Calculated properties

When trigonal BiGaSeO<sub>6</sub> (P312, no. 149) is calculated with DFT-r2SCAN (remark: doubtful: two programs disagree under PBEsol), the calculated energy band gap is 2.08 eV.
When trigonal Ba<sub>2</sub>MgSb<sub>2</sub> (P-3m1, no. 164) is calculated with EV93, the calculated energy band gap is 0.00 eV.
In experiments on ZnGeAs2 (chalcopyrite, I-42d), the band gap is 1.15 eV (at Γ). We ran rMGGAC on tetragonal zinc germanium arsenide (P-4m2, no. 115) and found that its calculated energy band gap is 0.42 eV.
When hexagonal HfAuGa (P-62m, no. 189) (in the unit cell of HfRhGa) is calculated with OFR2, the calculated energy band gap is 0.00 eV.
We ran DFT-r2SCAN on rhombohedral Mg<sub>3</sub>PtPd<sub>8</sub> (R-3m, no. 166) and found that its calculated energy band gap is 0.00 eV.
When monoclinic Au<sub>4</sub>In<sub>3</sub>Sn<sub>3</sub> (P2/c, no. 13) is calculated with HISS, the calculated energy band gap is 0.00 eV.
We ran DFT-r2SCAN on rhombohedral Ag<sub>3</sub>CuBr<sub>8</sub> (R-3m, no. 166) (at a pressure of 2 GPa) and found that its calculated energy band gap is 0.00 eV.
When RbCrTe2O8 (P-3) is calculated with DFT-r2SCAN, the calculated energy band gap is 1.67 eV.
When monoclinic PdSnS<sub>2</sub>Te (C2/m, no. 12) is calculated with DFT-HSE06, the calculated energy band gap is 1.63 eV.
We ran DFT-HSE06 on tetragonal La<sub>3</sub>Ni<sub>2</sub>S<sub>6</sub> (I4/mmm, no. 139) (-2.4% (001) biaxial strain) and found that its calculated energy band gap is 0.00 eV.
When orthorhombic Au<sub>2</sub>CdSiS<sub>2</sub>Se<sub>2</sub> (Fmm2, no. 42) is calculated with BLYP+D3 (remark: doubtful: so small a gap may close between the k-points), the calculated energy band gap is 0.08 eV.
We ran LC-ωPBE on monoclinic copper(II) sulfate (C2/c, no. 15) (remark: doubtful) and found that its calculated energy band gap is 8.87 eV.
We ran TASK on monoclinic BaSrSn<sub>2</sub>Se<sub>4</sub> (P2/m, no. 10) and found that its calculated energy band gap is 1.96 eV.
We ran DFT-HSE06 on Lu3S4 (I-43d) and found that its calculated energy band gap is 0.00 eV.
We ran DFT-HSE06 on orthorhombic MgAgZn<sub>2</sub>Te<sub>4</sub> (Ama2, no. 40) and found that its calculated energy band gap is 0.00 eV.
We ran DFT-HSE06 on orthorhombic Ga<sub>5</sub>NP<sub>4</sub> (Imm2, no. 44) (in the unit cell of Ga<sub>5</sub>NAs<sub>4</sub>) and found that its calculated energy band gap is 0.84 eV.
We ran DFT-HSE06 on tetragonal Ag<sub>2</sub>HgSiO<sub>4</sub> (I-4, no. 82) (remark: doubtful) and found that its calculated energy band gap is 0.54 eV.
When tetragonal Pb<sub>2</sub>Zn<sub>2</sub>SeTe<sub>3</sub> (P-4m2, no. 115) is calculated with HSEsol, the calculated energy band gap is 0.51 eV.
When rhombohedral InGaSTe (R3m, no. 160) is calculated with HSE12, the calculated energy band gap is 1.60 eV.
When CdSc2SnO6 (R3) is calculated with DD-RSH-CAM, the calculated energy band gap is 5.24 eV.
We ran DFT-PBEsol on tetragonal LiHg<sub>2</sub>TlSe<sub>4</sub> (I-42m, no. 121) (remark: doubtful: the gap is so narrow that the bands may be crossed or inverted) and found that its calculated energy band gap is 0.07 eV.
When rhombohedral KCrSe<sub>2</sub> (R-3m, no. 166) is calculated with DFT-HSE06, the calculated energy band gap is 1.74 eV.
We ran DFT-PBEsol on hexagonal Co<sub>4</sub>Ni<sub>3</sub>Pd (P-6m2, no. 187) and found that its calculated energy band gap is 0.00 eV.
We ran DFT-PBEsol on cubic Ta<sub>3</sub>TiC<sub>4</sub> (Pm-3m, no. 221) and found that its calculated energy band gap is 0.00 eV.